r²SCAN+rVV10 gives trigonal SnSiBi₂Te₆ in P31m a V/N of 35 A^3/atom.
PBEsol gives monoclinic Pd-Ni-Sn compound PdNiSn in P2₁/m an incompressibility of 150 GPa.
HLE17 gives a neutral gallium monovacancy (VGa) in monoclinic gallium aluminum antimonide GaAl₃Sb₄ in Pm (32-atom cell) a calculated maximum bandgap in the neighbourhood of the Fermi energy of 0.922 eV and a calculated HOMO-LUMO energy gap ΔEHL of 0.000 eV.
rVV10 predicts that zirconium incorporated on the niobium sublattice (ZrNb) in 1T-NbTe₂ (1 in 9) has an energy of substitution of -1.4 eV.
PBEsol predicts that rhombohedral Ag-Cu compound Ag₆Cu in R3̄m has a V/N of 16 A^3/atom.
optPBE-vdW gives neutral antisite calcium on the barium sublattice (CaBa) in triclinic Ba-Sr-Ca compound Ba₄Sr₄Ca₅ in P1̄ (26-atom cell, from the pure elements) (remark: doubtful: it includes the strain energy of another functional's geometry) a ΔEf of 0.1 eV.
MS2 predicts that a neutral S-on-Pt antisite (next to 1 S and 5 Se) in a sheet of Pt2SSe3 (24-atom cell) (remark: doubtful) has an ionization potential of 5.4 eV.
r2SCAN gives Sb substituting for Sn in chalcopyrite CdSnAs2 in I-42d (1 in 8) (remark: doubtful) an energy of substitution of 1.0 eV.
PBEsol predicts that orthorhombic silver chromium gallium fluoride Ag₂CrGaF₈ in Cmmm has a V/N of 14 A^3/atom.
r²SCAN+D3(BJ) predicts that selenium incorporated on the bromine sublattice (SeBr) in orthorhombic TiOBr in Pmmn (1 in 8) (remark: doubtful: the cells may differ in a second way, such as a distortion that only some of them made, so their differences needn't come from the stated change) has an a-axis length of 3.373 Å, a b of 3.894 Å, a c lattice constant of 8.249 Å, a ⟨d⟩ from the doped site to its 2 NNs of 2.440 Å and an atomic volume change ΔΩ/Ω0 of 0.538 %.
PET-OMAD-S (machine-learned potential) gives monoclinic yttrium iridium silicide Y₂IrSi₂ in C2/m a formation energy from the elements of -1.0 eV per atom.
rev-vdW-DF2 predicts that rhombohedral hafnium titanium vanadium nitride Hf₂Ti₂VN₅ in R3̄m has a density of states within about 0.4 eV of the Fermi energy of 0.497 states/eV per atom.
r2SCAN predicts that oxygen incorporated on the nitrogen sublattice (ON) (1-fold site) in rhombohedral lithium nitride LiN₃ in R3̄m (1 in 24) (remark: doubtful: the cell's symmetry or starting geometry may have kept it from a lower structure) has a calculated maximum bandgap in the neighbourhood of the Fermi energy of 3.151 eV and a calculated HOMO-LUMO energy gap ΔEHL of 0.000 eV.
HSE06 gives the rhombohedral beryllium mercury sulfide BeHgS₂ (112̄0) surface in R3m (3.7 Å film) an electron affinity (EA) of 3.5 eV.
HSE06 gives a neutral silver monovacancy (VAg) (site 1 of 3) in monoclinic Mg-Pd-Ag compound MgPd₆Ag₅ in C2/m (36-atom cell, from the pure elements) (remark: doubtful: it includes the strain energy of another functional's geometry) a ΔEf of 1.5 eV.
PBEsol gives orthorhombic Pd-Cd-Ag compound Pd₄Cd₂Ag₃ in Immm a formation energy from the elements of -0.2 eV per atom.